Crystal & Space group & Case & Method & Remark & Result \\
\hline
formerly bare TiN(100) after exchanging 2.8 N per nm² for Cl at 3 Cl per N & - & 0.71 nm² surface cell & RPBE//r²SCAN+rVV10 & a rebuilt layer, which a real surface needn't reach & work function 4.50 eV; change in work function from the unmodified surface 1.87 eV \\
adlayer of NiCp on Ni/Si-terminated NiSi(111) & - & surface cell area 1.54 nm² & rev-vdW-DF2 & a forced packing, past saturation & work function (5.2 per nm²) 4.71 eV; mean Bader charge per adsorbate (5.2 per nm²) -0.19 e \\
Al/Ir-terminated IrAl(110) with an adlayer of Cl atoms & - & surface cell area 1.02 nm² & rev-vdW-DF2 & lies above a mixture of thinner and denser layers in rev-vdW-DF2 & work function (10.8 per nm²) 6.06 eV; mean Bader charge per adsorbate (10.8 per nm²) -0.56 e \\
SiF/Rh(111) & - & surface cell area 1.01 nm² & rev-vdW-DF2 & the surface itself rearranges; at best metastable in rev-vdW-DF2 & work function (15.9 per nm²) 6.56 eV; mean Bader charge per adsorbate (15.9 per nm²) 0.57 e \\
CHC* on Si/Ti-terminated Ti$_5$Si$_3$(0001) & - & surface cell area 1.44 nm² & rev-vdW-DF2 & the program warned about an electronic state & work function (0.7 per nm²) 4.55 eV; mean Bader charge per adsorbate (0.7 per nm²) -1.93 e; work function (2.8 per nm²) 4.48 eV; mean Bader charge per adsorbate (2.8 per nm²) -1.98 e; work function (3.5 per nm²) 4.38 eV; work function (5.6 per nm²) 4.25 eV \\
Cl/Ir(111) with 1.3 Cl atoms nm⁻² adsorbed on the originally clean surface & - & 0.76 nm² surface cell & RPBE//r²SCAN+rVV10 & r2SCAN+rVV10 missed its lab check on level shifts & work function 5.10 eV; change in work function from the unmodified surface -0.26 eV \\
Al$_3$Sc (scandium trialuminide) & Pm$\bar{3}$m, cubic & freestanding 3.07 nm (111) film, 13 atomic layers thick, top surface covered by an ordered nitrogen overlayer at 3.5 atoms nm⁻² & RPBE on rescaled r²SCAN geometries & this method missed its lab check on elements' work functions & work function (mean of the top and bottom faces) 4.37 eV \\
an adlayer of atomic C on Ni-terminated δ-Ni2Si(100) (axes b < a < c) & - & 1.05 nm² cell & rev-vdW-DF2 & - & work function (1.0 per nm²) 5.13 eV; mean Bader charge per adsorbate (1.0 per nm²) -1.01 e \\
MoP & P-6m2 & free-standing 0.8 nm thick (0001) film, 5 atomic layers, both faces Mo-terminated, with 5.5 N atoms/nm² adsorbed in an ordered layer on the top face & RPBE on rescaled r²SCAN geometries & this method missed its lab check on elements' work functions & work function (mean of the top and bottom faces) 4.26 eV \\
pseudomorphic Pd film on Ta(110) & - & θ = 1 ML & r²SCAN+rVV10 & - & work function 4.15 eV; shortest distance from the first layer to substrate Ta 2.65 Å; Bader charge per atom of the first layer -0.51 e; magnitude of the top layer's Hirshfeld spin moment per atom 0.00 μB; top layer's d-band centre relative to the Fermi level -2.50 eV \\
CoSi$_2$ (cobalt disilicide) & Fm$\bar{3}$m, cubic & freestanding 1.23 nm (111) film, 12 atomic planes, both surfaces ending in Si 0.77 Å above the adjacent Co plane as cut, ordered F overlayer adsorbed on the upper surface at a coverage of 8.2 atoms nm⁻² & PBEsol on rescaled r²SCAN geometries & this method missed its lab check on elements' work functions & work function (mean of the top and bottom faces) 5.93 eV \\
atomic H adlayer on Mo(111) & - & surface cell area 1.2 nm² & rev-vdW-DF2 & at best metastable in rev-vdW-DF2 & work function (23.3 per nm²) 5.55 eV; mean Bader charge per adsorbate (23.3 per nm²) -0.33 e \\
one In atom on free-standing graphene with a divacancy whose 4 rim atoms are each terminated by one H & - & adatom binding site, substrate supercell of 74 atoms & r²SCAN+rVV10 & - & work function (on the atom's side) 3.70 eV \\
pseudomorphic Pt film on Ag(100) & - & 2 atomic layers & r²SCAN+rVV10 & - & work function 5.83 eV; shortest distance from the first layer to substrate Ag 2.84 Å; Bader charge per atom of the first layer -0.10 e; magnitude of the top layer's Hirshfeld spin moment per atom 0.40 μB; top layer's d-band centre relative to the Fermi level -2.14 eV \\
RuAl & Pm-3m & free-standing 0.45 nm thick (100) film, 3 atomic layers, both faces Al-terminated & PBEsol on rescaled r²SCAN geometries & this method missed its lab check on elements' work functions & work function 3.61 eV \\
Ru(0001) slab with a (2×2) O_hcp adlayer at ¼ ML and 11.9 added F adatoms per nm² & - & 1.01 nm² surface cell & rev-vdW-DF2//r²SCAN+rVV10 & a rebuilt layer, which a real surface needn't reach; r2SCAN+rVV10 missed its lab check on level shifts & work function 7.73 eV; change in work function from the unmodified surface 2.29 eV \\
pseudomorphic Al film on the bare cubic TaN(100) surface & - & θ = 1 ML & r²SCAN+rVV10 & depends on the slab's thickness, as the crystal is unstable; a soft, vacancy-free slab, unlike the real crystal; the slab's layers can slide, which moves energies by 0.2 eV & work function 3.97 eV; shortest distance from the first layer to substrate N 2.04 Å; Bader charge per atom of the first layer 0.56 e; magnitude of the top layer's Hirshfeld spin moment per atom 0.00 μB \\
overlayer of H atoms on β-Mo$_2$N(001) (mixed Mo/N termination) & - & surface cell area 1.08 nm² & rev-vdW-DF2 & at best metastable in rev-vdW-DF2 & work function (16.7 per nm²) 5.90 eV; mean Bader charge per adsorbate (16.7 per nm²) -0.28 e; work function (20.4 per nm²) 5.94 eV; mean Bader charge per adsorbate (20.4 per nm²) -0.22 e; work function (22.2 per nm²) 5.37 eV; mean Bader charge per adsorbate (22.2 per nm²) -0.17 e \\
Ti grown pseudomorphically on clean WC(0001) with W termination & - & 3 atomic layers & r²SCAN+rVV10 & - & work function 4.14 eV; shortest distance from the first layer to substrate W 2.76 Å; magnitude of the top layer's Hirshfeld spin moment per atom 1.29 μB; top layer's d-band centre relative to the Fermi level 1.20 eV \\
atomic iodine adsorbed as a layer on Si-terminated tetragonal MoSi$_2$(112) & - & surface cell area 1.24 nm² & rev-vdW-DF2 & - & work function (4.8 per nm²) 5.38 eV; mean Bader charge per adsorbate (4.8 per nm²) -0.41 e \\
adlayer of NiCp on Ni(111) & - & surface cell area 1.32 nm² & rev-vdW-DF2 & lies above a mixture of thinner and denser layers in rev-vdW-DF2 & work function (2.3 per nm²) 3.96 eV; mean Bader charge per adsorbate (2.3 per nm²) -0.13 e \\
pseudomorphic Ni film on Pt(100) & - & θ = 1 ML & r²SCAN+rVV10 & - & work function 4.53 eV; shortest distance from the first layer to substrate Pt 2.51 Å; Bader charge per atom of the first layer 0.31 e; magnitude of the top layer's Hirshfeld spin moment per atom 1.09 μB; top layer's d-band centre relative to the Fermi level -1.84 eV \\
an adlayer of CN on Al-terminated θ-CuAl2(001) & - & 1.46 nm² cell & rev-vdW-DF2 & the surface itself rearranges & work function (4.1 per nm²) 5.13 eV; mean Bader charge per adsorbate (4.1 per nm²) -1.26 e; work function (6.8 per nm²) 5.44 eV \\
W (wolfram) & Im$\bar{3}$m, cubic & freestanding 0.22 nm (110) film, 1 ML thick & r2SCAN meta-GGA & this method missed its lab check on elements' work functions & work function 5.37 eV \\